DFT results

According to r²SCAN+rVV10, InGa₂Te₃ [#12] has a maximum acousto-optical figure of merit n⁶p²/(ρv³) for longitudinal sound waves of 3279.58 10⁻¹⁵ s³/kg, a max. Brillouin FOM (n⁷p²/ρv) of 9080 10⁻⁹ m² s/kg, a pressure dependence of the mean index of refraction d⟨n⟩/dP of 152.84 10⁻³ per GPa and a largest stress-optical coefficient of 191.7 per TPa.
According to r²SCAN, with independent particles, PrCu₂Sn₂ [#129] has a thin-film extinction coefficient (k) at λ = 193 nm of 2.31 and a n_film(193 nm) of 1.13.
At the r2SCAN level, Sr₂Au₃Bi(121) surface [#59] shows a surface energy per unit area of 0.6 J m-2.
According to r2SCAN, the (107) surface of Pd3Pt2 [I4/mmm] has a vacuum work function of 5.2 eV.
At the r²SCANh level, Ca₃MoO₆ [#14] shows a static εr of 29.
At the HSE06, of the electrons alone, at long wavelengths level, orthorhombic CaTiO₃ shows a birefringence magnitude of 0.008 and a n of 2.244. In experiments on CaTiO3 (Pnma), the size of the birefringence is 0.017 (perovskite, at 589 nm) and the refractive index is 2.3 (perovskite, orthorhombic, single crystal, at 589 nm, mean of the principal indices).
At the r²SCAN with the coupling to phonons level, Y3Se2S2 [C2/m] shows a r2SCAN electronic specific heat coefficient γ, including any spin-orbit correction of 5.04 mJ/(mol K²).
At the HSE06 level, fluoborite (Mg₃(BO₃)F₃) shows a lattice thermal conductivity along the most conductive direction at room temperature from the Boltzmann transport equation with HSE06 of 18.71 W m-1 K-1.
At the r2SCAN level, LaTi4S8 [R-3m] shows a formation enthalpy of -1.8 eV atom⁻¹.
According to HSE06, BaBi₂O₄ [#12] has a minimum direct CB1–CB2 splitting near the CBM (HSE06, up to 5 eV) of 0.43 eV and a HSE06 electron effective mass averaged in the layer plane of 0.346 m_e.
According to r2SCAN, Zn₂MnPd₂O₈ [#12] has a shear modulus G of 32 GPa and a Young modulus of 89 GPa.
At the r²SCAN+rVV10 level, HfTe₃ [#11] shows an intraband plasma frequency for a-axis polarisation of 5.77 eV, a b-axis plasma energy ħω_p of 2.30 eV, an ωp (E ∥ c) of 1.12 eV and a max. eigenvalue of the ωp tensor of 5.77 eV.
According to r2SCAN, Sr₆MgZr(BO₃)₆ [#148] has a magnetization M of 0.0 μB per atom.
According to r2SCAN, LaZn₅ [#191] has a ρ(300 K) for 8 nm × 8 nm wire (r2SCAN, SOC-corrected where applicable) of 32.2 μΩ·cm, a Drude relaxation time at room temperature (r2SCAN, with any spin-orbit correction) of 8.5 fs, a Ziman resistivity ρe-ph at T = 77 K of 6.09 μΩ·cm, a r2SCAN plasma energy including any spin-orbit correction of 4.32 eV, a d ln ρe-ph/dT at room temperature (r2SCAN, SOC-corrected where applicable) of 0.347 % per K and a resistivity along the most resistive direction divided by that along the least resistive (r²SCAN, any spin-orbit correction included) of 1.71.
According to phonons at Γ and the response to a field (r²SCAN+rVV10), SrZnOSe [#186] has a static permittivity entered in the AMSET transport calculation of 10.1 and an effective polar optical phonon energy of 36 meV.
According to HSEsol, of the electrons alone, at long wavelengths, chalcopyrite CuAlTe₂ has a birefringence magnitude of 0.005 and a n of 2.799. In experiments on it, the refractive index is 3.3 (chalcopyrite).
At the HSE06 level, Ca₂NdTaO₆ [#7] shows a crystal density of 6.20 g/cm^3 and a decomposition energy (negative if stable) of -9 meV/atom.
At the r²SCAN+rVV10 level, the (11-20) surface of BS [R3m] shows a surface energy per unit area of 1.4 J m-2.
According to r2SCAN, SrNi₂Ir₃ [#191] has a formation enthalpy of -0.2 eV atom⁻¹.
According to r2SCAN, LiBiSiO₄(101) surface [#62] has a surface energy per unit area of 0.7 J m-2.
At the Boltzmann equation in r²SCAN+rVV10 level, lapieite (CuNiSbS₃) shows an off-diagonal share of the lattice thermal conductivity at room temperature from r2SCAN Boltzmann transport of 5.41 %, a κL,max/κL,min at room temperature (r2SCAN, BTE) of 1.68, a minimum principal component of κph(300 K) from the BTE at the r²SCAN level of 2.22 W m-1 K-1, an average frequency-normalised phonon linewidth at room temperature (Boltzmann transport, r2SCAN) of 1.71 % and an average lattice thermal conductivity at room temperature from the Boltzmann transport equation with r2SCAN of 2.73 W m-1 K-1.
According to r2SCAN, the (130) surface of Mn2Co [Cmcm] has a surface energy per unit area of 2.2 J m-2.
According to r²SCAN+rVV10, FeSi4P4 [P1] has a crystal density of 3.41 g/cm^3, a decomposition energy (negative if stable) of -38 meV/atom and a cohesive energy of 4.55 eV atom⁻¹.
According to harmonic phonons in HSE06 (as a correction to r²SCAN's), monoclinic ZnAs₂ has an average phonon frequency (HSE06) of 172 cm-1, a zero-point vibrational energy calculated with HSE06 of 32.0 meV/atom, a HSE06 frequency of the lowest cell-doubling zone-boundary mode (imaginary modes shown as negative) of 40 cm-1, a highest phonon wavenumber from the HSE06 hybrid functional of 278 cm-1 and a per-axis RMS thermal displacement of Zn atoms at 0 K from HSE06 of 0.04705 Å.